Formula	Symmetry	Functional	Result
Fe2PdPt	Cmmm	DFT (r2SCAN)	theoretical E_g (with SOC) 0.00 eV
Sr5LaIn6	Cmmm	DFT (r2SCAN)	Sr-4d N(E_F) per eV per Sr atom 0.37; La-5d N(E_F) per eV per La atom 0.77; La-4f N(E_F) per eV per La atom 0.10; In-5s N(E_F) per eV per In atom 0.046; In-5p N(E_F) per eV per In atom 0.53
W2MoAl8	C2/m	DFT (r2SCAN)	theoretical band-gap energy 0.0 eV
CaIn3Sn2	Cmmm	DFT (r2SCAN)	n(In 5s) per atom summed over filled states 1.4; centre of gravity of the occupied In 5s states with respect to the Fermi energy -4.78 eV; n(In 5p) per atom summed over filled states 2.0; centre of gravity of the occupied In 5p states with respect to the Fermi energy -3.22 eV; n(Sn 5s) per atom summed over filled states 1.6; centre of gravity of the occupied Sn 5s states with respect to the Fermi energy -6.63 eV
Ce(CN2)F	Cmcm	DFT (r2SCAN)	mean Bader atomic volume of cerium 17.3 Å^3; mean Bader atomic volume of carbon 5.4 Å^3; mean Bader atomic volume of nitrogen 14.3 Å^3; mean Bader atomic volume of fluorine 13.3 Å^3
BaBeUN3	P21/m	DFT (r2SCAN)	n(Ba 5p) per atom summed over filled states 5.9; DOS-weighted average of E − E_VBM over occupied Ba 5p states -13.35 eV; n(U 6d) per atom summed over filled states 1.8; DOS-weighted average of E − E_VBM over occupied U 6d states -3.71 eV; n(U 5f) per atom summed over filled states 2.7; DOS-weighted average of E − E_VBM over occupied U 5f states -1.57 eV
CuSbS	Pmn21	DFT (r2SCAN)	mean interband ε″ (800–2500 nm) 25
MnRu5Al6	Cmmm	DFT (r2SCAN)	principal component of the electric field gradient at the manganese site 1.82 ×10²¹ V/m²; EFG asymmetry parameter η at the Mn site 0.19; Mn quadrupolar coupling magnitude 14.5 MHz; max. NQR freq. (Mn) 4.32 MHz
CaAl2Se2S2	Cccm	GW (G0W0@r2SCAN)	theoretical band-gap energy 5.0 eV
HfTa2AlC2	P63/mmc	DFT (r2SCAN)	Drude plasma frequency 3.83 eV; root mean square (RMS) electron velocity on the Fermi surface 5.61 ×10⁵ m/s; product of electrical resistivity ρ and carrier mean free path λ 19.2 ×10⁻¹⁶ Ω m²; smallest intraband plasma frequency 2.14 eV; maximum Drude plasma frequency 4.43 eV; ρλ product along the best axis 14.5 ×10⁻¹⁶ Ω m²
LiUSnS4	Imma	r2SCAN+rVV10	Fermi-level DOS including spin-orbit effects 0.25 per eV per atom
Li2MoSiN4	I-4	DFT (r2SCAN)	electron effective mass 1.00 m_0